Li2CeN2 (P-3m1): theory against experiment

Lattice constant c
- calculated, GGA-PBEsol: 5.394 Å
- calculated, r²SCAN: 5.431 Å
- lab: 5.496 Å

Lattice constant a
- calculated, GGA-PBEsol: 3.559 Å
- calculated, r²SCAN: 3.57 Å
- lab: 3.557 Å